Within DFT-PBEsol, ZrHf3Si4 (Pm) (+1.2% biaxial strain in the (001) plane) is found to have a DOS within ~0.2 eV of EF of 0.235 states/eV per atom.
Within DFT-r2SCAN, NaFeAs (No. 129) (+2% axial strain in the [001] direction) (remark: doubtful) is found to have a DOS within ~0.2 eV of EF of 0.469 states/eV per atom, an energy difference ΔE with respect to the unstrained lattice of 0.925 meV atom⁻¹ and a tension-positive uniaxial stress of 0.876 GPa.
Within DFT-r2SCAN, half-Heusler LiInSn (F-43m) (remark: doubtful) is found to have a DOS within ~0.2 eV of EF of 0.028 states/eV per atom.
Hf3Ge2 (No. 127) was studied in DFT-r2SCAN, where its DOS within ~0.2 eV of EF equals 0.595 states/eV per atom.
CoFe (No. 221) was studied in DFT (LDA), where its DOS within ~0.2 eV of EF equals 0.862 states/eV per atom, its Fermi-surface average of vF equals 3.016 10⁵ m/s, its degree of spin polarisation around EF equals -68.79 % and its maximum site-projected spin moment equals 2.599 μ_B. In the lab, it shows an ordered moment of 2.9 μB (for Fe).
Within DFT-PBEsol, CoCu2Al2 (R3m) (+2% biaxial strain in the (0001) plane) is found to have a DOS within ~0.2 eV of EF of 0.712 states/eV per atom, a degree of spin polarisation around EF of -37.77 % and a maximum site-projected spin moment of 1.166 μ_B.
Within DFT (LDA), AgGaS2 (No. 187) is found to have a DOS within ~0.2 eV of EF of 0.375 states/eV per atom.
Within DFT-PBE, L11 NiCu (1.5 GPa) is found to have a DOS within ~0.2 eV of EF of 0.912 states/eV per atom and a Fermi-surface average of vF of 3.321 10⁵ m/s.